Calculated properties

* LaRuGe$_2$ [P2$_1$/m, monoclinic]: MACE-MPA-0 (machine-learned potential) E$_{form}$ -0.69 eV per atom
* ScAgNiGa [P63mc]: HSEsol calculated band gap 0.00 eV
* C$_8$H$_{12}$Cl$_4$N$_4$O$_2$V$_2$ [P$\bar{1}$, triclinic], at 0.5 GPa: HSE06+D3 net magnetization 0.06 μB per atom
* MgTiRh4Zn2 [P4/mmm], P4/mmm order with 100% unlike pairs: WC density of electronic states g(E) within roughly 0.4 eV on either side of the Fermi level 0.426 states/eV per atom
* SiHBr$_3$ [P6$_3$, hexagonal], at 4 GPa: vdW-DF2 cell volume per atom 24.8 Å3/atom
* CoCu5Al4 [P3m1]: SevenNet-l3i5 (machine-learned potential) (remark: without LO-TO splitting) top zone-centre optical mode 331 cm^-1
* FeNO$_4$ [C2, monoclinic]: LC-ωPBE calculated band gap 9.05 eV
* C$_6$H$_8$N$_2$O$_2$Te [P2$_1$/c, monoclinic]: r2SCAN+D3(BJ) average electron effective mass 1.40 m_0
* CsTlIn2ICl3 [Pm]: HSE12 calculated band gap 3.17 eV
* Hf$_2$TiS$_6$ [P$\bar{3}$1m, trigonal]: optPBE-vdW isotropic shear modulus μ (Hill approximation) 23.17 GPa, polycrystalline Young's modulus (Hill) 56.91 GPa, single-crystal elastic constant C11 137.3 GPa, single-crystal elastic constant C12 27.54 GPa, single-crystal elastic constant C13 7.65 GPa
* Zn2Hg2SSe3 [P3m1], +0.8% biaxial strain in the (0001) plane: HSE06 calculated direct gap E$_g$,dir 0.806 eV, strain-induced change in total energy 0.891 meV atom⁻¹, avg. in-plane stress (+ = tension) 0.798 GPa
* Mg$_2$WO$_5$ [Cmcm, orthorhombic]: HSE06+BSE E$_b$^exc of the direct-exciton ground state 1.482 eV, spectral position of the lowest-energy bright exciton 3.333 eV, optical reflectivity at a wavelength of 589 nm 12.74 %, refractive index at 589 nm 2.110
* BaSrAgP [F$\bar{4}$3m, cubic]: PET-MAD-S 1.6 (machine-learned potential) v$_L$ (polycrystal) 3.581 km/s, S-wave velocity of the polycrystalline material 1.983 km/s, elastic-constant Debye temperature T$_D$ 213.5 K
* Zr$_2$CoSi$_2$ [Immm, orthorhombic]: PET-OMat-S (machine-learned potential) (remark: without LO-TO splitting) top zone-centre optical mode 400 cm^-1
* WAl$_{12}$ [Im$\bar{3}$, cubic]: SevenNet-l3i5 (machine-learned potential) E$_{form}$ -0.11 eV per atom
* ZrMo$_2$Se$_4$Te$_2$ [Cm, monoclinic], +3% biaxial strain in the (010) plane: rVV10 density of electronic states g(E) within roughly 0.2 eV on either side of the Fermi level 0.503 states/eV per atom, strain-induced change in total energy 10.71 meV atom⁻¹, avg. in-plane stress (+ = tension) 2.231 GPa
* Ta$_6$C$_3$N [R3, rhombohedral]: r2SCAN-L density of electronic states g(E) within roughly 0.2 eV on either side of the Fermi level 0.453 states/eV per atom
* MnCdNi$_2$ [I4/mmm, tetragonal]: r2SCAN cell volume per atom 13.4 Å3/atom
* RbKGe$_2$H$_6$ [Pm, monoclinic]: PBEsol isotropic shear modulus μ (Hill approximation) 7.62 GPa, polycrystalline Young's modulus (Hill) 19.08 GPa, Poisson's ratio ν$_H$ in the Hill approximation 0.252, v$_L$ (polycrystal) 2.916 km/s, S-wave velocity of the polycrystalline material 1.680 km/s
* Ni$_3$Sn$_2$Bi [Cmcm, orthorhombic]: PET-OMat-S (machine-learned potential) isotropic shear modulus μ (Hill approximation) 41.38 GPa, polycrystalline Young's modulus (Hill) 109.6 GPa, Poisson's ratio ν$_H$ in the Hill approximation 0.324, v$_L$ (polycrystal) 4.085 km/s, S-wave velocity of the polycrystalline material 2.084 km/s, elastic-constant Debye temperature T$_D$ 264.9 K
* CaVI$_4$ [P2/m, monoclinic]: rev-vdW-DF2 net magnetization 0.50 μB per atom
* MoNbSeTe$_3$ [P3m1, trigonal], on the lattice of MoVSeTe3: optB86b-vdW density of electronic states g(E) within roughly 0.4 eV on either side of the Fermi level 0.562 states/eV per atom, spin polarization ratio near the Fermi energy -2.04 %, highest spin magnetic moment among all atomic sites 0.212 Bohr magnetons
* HfNbS4 [P-3m1]: r2SCAN+rVV10 cell volume per atom 20.9 Å3/atom
* NbWAgCu [Pmm2, orthorhombic]: r2SCAN E$_{form}$ 0.44 eV per atom
* TiVGe$_4$ [F222, orthorhombic]: r2SCAN density of electronic states g(E) within roughly 0.2 eV on either side of the Fermi level 0.424 states/eV per atom
* YMnGe$_2$ [Cmcm, orthorhombic]: r2SCAN (remark: not the ground state) density of electronic states g(E) within roughly 0.2 eV on either side of the Fermi level 0.474 states/eV per atom, spin polarization ratio near the Fermi energy -21.76 %, highest spin magnetic moment among all atomic sites 3.281 Bohr magnetons
* C$_8$H$_{10}$N$_2$ [P2$_1$/c, monoclinic], at 2 GPa: evGW@r2SCAN calculated band gap 10.08 eV
* Mn$_3$FePb$_2$F$_{12}$ [C2, monoclinic]: r2SCAN E$_{form}$ -2.67 eV per atom
* SrNi$_2$Ga$_2$ [I4/mmm, tetragonal]: r2SCAN theoretical density 6.299 g/cm³, mean nearest-neighbour (NN) spacing 2.551 angstrom, a 4.157 angstrom, cell parameter along the c axis 10.51 angstrom, average Ga-site bond length (4 nearest neighbors) 2.363 angstrom
* Mn$_3$Pt$_4$In [I4/mmm, tetragonal]: PBEsol (remark: not the ground state) calculated band gap 0.00 eV
* K$_2$CP$_2$ [I4/mmm, tetragonal]: SevenNet-0 (machine-learned potential) (remark: without LO-TO splitting) top zone-centre optical mode 1063 cm^-1
* ordered Cd$_{0.25}$Zn$_{0.75}$O [R$\bar{3}$m, rhombohedral]: PBEsol K$_0$ 175 GPa